Zn$_2$SnF$_6$ [P$\bar{3}$1m, trigonal], mobile holes (h⁺) / r2SCAN + SOC / Seebeck coefficient α for a doping density of 1e+18/cm³ at 900 K: 731 uV/K / Seebeck coefficient α for a doping density of 1e+19/cm³ at 900 K: 533 uV/K / Seebeck coefficient α for a doping density of 1e+20/cm³ at 900 K: 337 uV/K / Seebeck coefficient α for a doping density of 1e+21/cm³ at 900 K: 160 uV/K
Li$_8$N$_2$Te [I4$_1$md, tetragonal], mobile holes (h⁺) / r2SCAN + SOC / Seebeck coefficient α for a doping density of 1e+18/cm³ at 900 K: 809 uV/K / Seebeck coefficient α for a doping density of 1e+19/cm³ at 900 K: 610 uV/K / Seebeck coefficient α for a doping density of 1e+20/cm³ at 900 K: 413 uV/K / Seebeck coefficient α for a doping density of 1e+21/cm³ at 900 K: 221 uV/K
W$_2$MoS$_6$ [P3m1, trigonal], mobile holes (h⁺) / r2SCAN + SOC (remark: The undoped crystal's own electrons and holes change the coefficient by 10 μV/K or more up to 10¹⁸ per cm³ at 900 K, and the second set's often at heavier doping and lower temperature too. Those values hang on the gap, and on giving electrons and holes the same relaxation time. r2SCAN usually makes a gap too narrow. HSE06 gives these bands a gap of 1.35 eV) / Seebeck coefficient α for a doping density of 1e+18/cm³ at 900 K: 499 uV/K / Seebeck coefficient α for a doping density of 1e+19/cm³ at 900 K: 398 uV/K / Seebeck coefficient α for a doping density of 1e+20/cm³ at 900 K: 211 uV/K / Seebeck coefficient α for a doping density of 1e+21/cm³ at 900 K: 89 uV/K
CdZnTe$_2$ [I$\bar{4}$2d, tetragonal], electrons as charge carriers / r2SCAN + SOC / Seebeck coefficient α for a doping density of 1e+18/cm³ at 900 K: -354 uV/K / Seebeck coefficient α for a doping density of 1e+19/cm³ at 900 K: -174 uV/K / Seebeck coefficient α for a doping density of 1e+20/cm³ at 900 K: -77 uV/K
Sr$_4$Al$_6$MoO$_{16}$ [I$\bar{4}$m2, tetragonal], mobile holes (h⁺) / r2SCAN + SOC / Seebeck coefficient α for a doping density of 1e+18/cm³ at 900 K: 712 uV/K / Seebeck coefficient α for a doping density of 1e+19/cm³ at 900 K: 514 uV/K / Seebeck coefficient α for a doping density of 1e+20/cm³ at 900 K: 317 uV/K / Seebeck coefficient α for a doping density of 1e+21/cm³ at 900 K: 131 uV/K
K3BP2 [C2/c], electrons / HSE06 + SOC / Seebeck coefficient α for a doping density of 1e+18/cm³ at 900 K: -690 uV/K / Seebeck coefficient α for a doping density of 1e+19/cm³ at 900 K: -492 uV/K / Seebeck coefficient α for a doping density of 1e+20/cm³ at 900 K: -296 uV/K / Seebeck coefficient α for a doping density of 1e+21/cm³ at 900 K: -110 uV/K
Ag$_2$BeSnSe$_4$ [I$\bar{4}$2m, tetragonal], electrons as charge carriers / HSE06 + SOC / Seebeck coefficient α for a doping density of 1e+18/cm³ at 900 K: -356 uV/K / Seebeck coefficient α for a doping density of 1e+19/cm³ at 900 K: -258 uV/K / Seebeck coefficient α for a doping density of 1e+20/cm³ at 900 K: -151 uV/K
Hf$_3$N$_4$ [C2/m, monoclinic], mobile holes (h⁺) / HSE06 + SOC / Seebeck coefficient α for a doping density of 1e+18/cm³ at 900 K: 736 uV/K / Seebeck coefficient α for a doping density of 1e+19/cm³ at 900 K: 537 uV/K / Seebeck coefficient α for a doping density of 1e+20/cm³ at 900 K: 341 uV/K / Seebeck coefficient α for a doping density of 1e+21/cm³ at 900 K: 162 uV/K
C16H16N2O10Zn [P1], holes / r2SCAN + SOC (remark: The holes are so heavy that they may hop rather than move in bands, which the calculation assumes) / Seebeck coefficient α for a doping density of 1e+18/cm³ at 900 K: 837 uV/K / Seebeck coefficient α for a doping density of 1e+19/cm³ at 900 K: 639 uV/K / Seebeck coefficient α for a doping density of 1e+20/cm³ at 900 K: 440 uV/K / Seebeck coefficient α for a doping density of 1e+21/cm³ at 900 K: 242 uV/K
Na$_2$GeTeO$_6$ [P$\bar{3}$1c, trigonal], electrons as charge carriers / r2SCAN + SOC / Seebeck coefficient α for a doping density of 1e+18/cm³ at 900 K: -546 uV/K / Seebeck coefficient α for a doping density of 1e+19/cm³ at 900 K: -350 uV/K / Seebeck coefficient α for a doping density of 1e+20/cm³ at 900 K: -167 uV/K
chalcopyrite LiAlTe$_2$, electrons as charge carriers / r2SCAN + SOC / Seebeck coefficient α for a doping density of 1e+18/cm³ at 900 K: -669 uV/K / Seebeck coefficient α for a doping density of 1e+19/cm³ at 900 K: -472 uV/K / Seebeck coefficient α for a doping density of 1e+20/cm³ at 900 K: -285 uV/K / Seebeck coefficient α for a doping density of 1e+21/cm³ at 900 K: -137 uV/K
CaSn$_2$F$_6$ [P$\bar{1}$, triclinic], electrons as charge carriers / r2SCAN + SOC / Seebeck coefficient α for a doping density of 1e+18/cm³ at 900 K: -711 uV/K / Seebeck coefficient α for a doping density of 1e+19/cm³ at 900 K: -513 uV/K / Seebeck coefficient α for a doping density of 1e+20/cm³ at 900 K: -318 uV/K / Seebeck coefficient α for a doping density of 1e+21/cm³ at 900 K: -141 uV/K
WMoS$_4$ [P$\bar{3}$m1, trigonal], electrons as charge carriers / r2SCAN + SOC (remark: The undoped crystal's own electrons and holes change the coefficient by 10 μV/K or more up to 10¹⁸ per cm³ at 900 K, and the second set's often at heavier doping and lower temperature too. Those values hang on the gap, and on giving electrons and holes the same relaxation time. r2SCAN usually makes a gap too narrow. HSE06 gives these bands a gap of 1.33 eV) / Seebeck coefficient α for a doping density of 1e+18/cm³ at 900 K: -523 uV/K / Seebeck coefficient α for a doping density of 1e+19/cm³ at 900 K: -536 uV/K / Seebeck coefficient α for a doping density of 1e+20/cm³ at 900 K: -342 uV/K / Seebeck coefficient α for a doping density of 1e+21/cm³ at 900 K: -155 uV/K
AgZnRhF$_6$ [P$\bar{3}$1c, trigonal], electrons as charge carriers / HSE06 + SOC (remark: The electrons are so heavy that they may hop rather than move in bands, which the calculation assumes) / Seebeck coefficient α for a doping density of 1e+18/cm³ at 900 K: -859 uV/K / Seebeck coefficient α for a doping density of 1e+19/cm³ at 900 K: -660 uV/K / Seebeck coefficient α for a doping density of 1e+20/cm³ at 900 K: -462 uV/K / Seebeck coefficient α for a doping density of 1e+21/cm³ at 900 K: -263 uV/K
HgZnSe$_2$ [Cm, monoclinic], electrons as charge carriers / HSE06 + SOC / Seebeck coefficient α for a doping density of 1e+18/cm³ at 900 K: -325 uV/K / Seebeck coefficient α for a doping density of 1e+19/cm³ at 900 K: -153 uV/K
BeGeAsP [Cc, monoclinic], mobile holes (h⁺) / r2SCAN + SOC (remark: The undoped crystal's own electrons and holes change the coefficient by 10 μV/K or more up to 10¹⁸ per cm³ at 900 K, and the second set's often at heavier doping and lower temperature too. Those values hang on the gap, and on giving electrons and holes the same relaxation time. r2SCAN usually makes a gap too narrow. HSE06 gives these bands a gap of 1.33 eV) / Seebeck coefficient α for a doping density of 1e+18/cm³ at 900 K: 579 uV/K / Seebeck coefficient α for a doping density of 1e+19/cm³ at 900 K: 432 uV/K / Seebeck coefficient α for a doping density of 1e+20/cm³ at 900 K: 248 uV/K / Seebeck coefficient α for a doping density of 1e+21/cm³ at 900 K: 103 uV/K
TaNiB$_2$ [Pnma, orthorhombic], electrons as charge carriers / HSE06 + SOC / Seebeck coefficient α for a doping density of 1e+18/cm³ at 900 K: 11 uV/K / Seebeck coefficient α for a doping density of 1e+19/cm³ at 900 K: 11 uV/K / Seebeck coefficient α for a doping density of 1e+20/cm³ at 900 K: 10 uV/K / Seebeck coefficient α for a doping density of 1e+21/cm³ at 900 K: 7 uV/K
Cd2SnGeP4 [I-4], electrons / r2SCAN + SOC / Seebeck coefficient α for a doping density of 1e+18/cm³ at 900 K: -362 uV/K / Seebeck coefficient α for a doping density of 1e+19/cm³ at 900 K: -192 uV/K / Seebeck coefficient α for a doping density of 1e+20/cm³ at 900 K: -140 uV/K
LiHF$_2$ [R$\bar{3}$m, rhombohedral], electrons as charge carriers / r2SCAN + SOC / Seebeck coefficient α for a doping density of 1e+18/cm³ at 900 K: -599 uV/K / Seebeck coefficient α for a doping density of 1e+19/cm³ at 900 K: -402 uV/K / Seebeck coefficient α for a doping density of 1e+20/cm³ at 900 K: -211 uV/K / Seebeck coefficient α for a doping density of 1e+21/cm³ at 900 K: -69 uV/K
KBiO$_2$ [C2/c, monoclinic], electrons as charge carriers / HSE06 + SOC / Seebeck coefficient α for a doping density of 1e+18/cm³ at 900 K: -589 uV/K / Seebeck coefficient α for a doping density of 1e+19/cm³ at 900 K: -392 uV/K / Seebeck coefficient α for a doping density of 1e+20/cm³ at 900 K: -202 uV/K / Seebeck coefficient α for a doping density of 1e+21/cm³ at 900 K: -66 uV/K
C$_9$H$_6$O$_7$Sr [P$\bar{1}$, triclinic], mobile holes (h⁺) / r2SCAN + SOC (remark: The holes are so heavy that they may hop rather than move in bands, which the calculation assumes) / Seebeck coefficient α for a doping density of 1e+18/cm³ at 900 K: 767 uV/K / Seebeck coefficient α for a doping density of 1e+19/cm³ at 900 K: 568 uV/K / Seebeck coefficient α for a doping density of 1e+20/cm³ at 900 K: 370 uV/K / Seebeck coefficient α for a doping density of 1e+21/cm³ at 900 K: 167 uV/K
CuPtRhS$_4$ [Imma, orthorhombic], electrons as charge carriers / HSE06 + SOC / Seebeck coefficient α for a doping density of 1e+18/cm³ at 900 K: -673 uV/K / Seebeck coefficient α for a doping density of 1e+19/cm³ at 900 K: -487 uV/K / Seebeck coefficient α for a doping density of 1e+20/cm³ at 900 K: -293 uV/K / Seebeck coefficient α for a doping density of 1e+21/cm³ at 900 K: -124 uV/K
Al$_4$TiO$_8$ [C2/m, monoclinic], electrons as charge carriers / HSE06 + SOC / Seebeck coefficient α for a doping density of 1e+18/cm³ at 900 K: -751 uV/K / Seebeck coefficient α for a doping density of 1e+19/cm³ at 900 K: -552 uV/K / Seebeck coefficient α for a doping density of 1e+20/cm³ at 900 K: -353 uV/K / Seebeck coefficient α for a doping density of 1e+21/cm³ at 900 K: -146 uV/K
Ba(OH)$_2$·3H$_2$O [Pnma, orthorhombic], electrons as charge carriers / r2SCAN + SOC / Seebeck coefficient α for a doping density of 1e+18/cm³ at 900 K: -539 uV/K / Seebeck coefficient α for a doping density of 1e+19/cm³ at 900 K: -342 uV/K / Seebeck coefficient α for a doping density of 1e+20/cm³ at 900 K: -161 uV/K
TlTbSe2 [R-3m], holes / HSE06 hybrid DFT / Seebeck coefficient α for a doping density of 1e+18/cm³ at 900 K: 478 uV/K / Seebeck coefficient α for a doping density of 1e+19/cm³ at 900 K: 284 uV/K / Seebeck coefficient α for a doping density of 1e+20/cm³ at 900 K: 119 uV/K
BaY$_2$Si$_2$O$_7$F$_2$ [P$\bar{1}$, triclinic], electrons as charge carriers / r2SCAN + SOC / Seebeck coefficient α for a doping density of 1e+18/cm³ at 900 K: -678 uV/K / Seebeck coefficient α for a doping density of 1e+19/cm³ at 900 K: -480 uV/K / Seebeck coefficient α for a doping density of 1e+20/cm³ at 900 K: -287 uV/K / Seebeck coefficient α for a doping density of 1e+21/cm³ at 900 K: -124 uV/K
SrMg$_2$Bi$_2$ [P$\bar{3}$m1, trigonal], mobile holes (h⁺) / r2SCAN + SOC (remark: The undoped crystal's own electrons and holes change the coefficient by 10 μV/K or more up to 10¹⁸ per cm³ at 600 K and up to 10¹⁹ at 900 K, and the second set's often at heavier doping and lower temperature too. Those values hang on the gap, and on giving electrons and holes the same relaxation time. r2SCAN usually makes a gap too narrow. HSE06 gives these bands a gap of 0.50 eV) / Seebeck coefficient α for a doping density of 1e+18/cm³ at 900 K: 49 uV/K / Seebeck coefficient α for a doping density of 1e+19/cm³ at 900 K: 313 uV/K / Seebeck coefficient α for a doping density of 1e+20/cm³ at 900 K: 166 uV/K
CaTi$_2$O$_5$ [Pmmn, orthorhombic], electrons as charge carriers / HSE06 + SOC / Seebeck coefficient α for a doping density of 1e+18/cm³ at 900 K: -704 uV/K / Seebeck coefficient α for a doping density of 1e+19/cm³ at 900 K: -505 uV/K / Seebeck coefficient α for a doping density of 1e+20/cm³ at 900 K: -308 uV/K / Seebeck coefficient α for a doping density of 1e+21/cm³ at 900 K: -118 uV/K
NdRh3C [Pm-3m], holes / HSE06 hybrid DFT / Seebeck coefficient α for a doping density of 1e+18/cm³ at 900 K: -9 uV/K / Seebeck coefficient α for a doping density of 1e+19/cm³ at 900 K: -9 uV/K / Seebeck coefficient α for a doping density of 1e+20/cm³ at 900 K: -8 uV/K / Seebeck coefficient α for a doping density of 1e+21/cm³ at 900 K: 6 uV/K
SrCuScSe2S [Cmcm], electrons / HSE06 + SOC / Seebeck coefficient α for a doping density of 1e+18/cm³ at 900 K: -581 uV/K / Seebeck coefficient α for a doping density of 1e+19/cm³ at 900 K: -384 uV/K / Seebeck coefficient α for a doping density of 1e+20/cm³ at 900 K: -198 uV/K / Seebeck coefficient α for a doping density of 1e+21/cm³ at 900 K: -70 uV/K
AgBi$_2$RhO$_6$ [R3, rhombohedral], mobile holes (h⁺) / HSE06 + SOC / Seebeck coefficient α for a doping density of 1e+18/cm³ at 900 K: -153 uV/K / Seebeck coefficient α for a doping density of 1e+19/cm³ at 900 K: 380 uV/K / Seebeck coefficient α for a doping density of 1e+20/cm³ at 900 K: 398 uV/K / Seebeck coefficient α for a doping density of 1e+21/cm³ at 900 K: 203 uV/K
o-SiP, mobile holes (h⁺) / HSE06 + SOC / Seebeck coefficient α for a doping density of 1e+18/cm³ at 900 K: 685 uV/K / Seebeck coefficient α for a doping density of 1e+19/cm³ at 900 K: 486 uV/K / Seebeck coefficient α for a doping density of 1e+20/cm³ at 900 K: 291 uV/K / Seebeck coefficient α for a doping density of 1e+21/cm³ at 900 K: 110 uV/K